α-aluminum(III) oxide, tungsten in an interstitial position, charge +2, spin 1, about S6 symmetry, nucleus: Al with 6 O at 1.82 to 2.00 Å, 3.71 Å from the atom with the most spin, mean of 6 alike by DD-PBE0 on HSE06 geometries -> quadrupole coupling constant C<sub>Q</sub>(²⁷Al) -3.17 MHz, Voronoi spin population of the atom 0.003 electrons
aluminium nitride, scandium–vacancy complex (Sc<sub>Al</sub>–Va<sub>Al</sub>), charge -2, spin 1/2, about C1 symmetry, nucleus: Al with 4 N at 1.86 to 1.89 Å, 1.89 Å from the atom with the most spin by DD-PBE0 on HSE06 geometries -> quadrupole coupling constant C<sub>Q</sub>(²⁷Al) -4.52 MHz, Voronoi spin population of the atom 0.003 electrons